{"compound": "LuPdGa", "space_group": "Pnma", "system": "(201) surface", "method": "r²SCAN", "E_vac − EF [eV]": 3.73}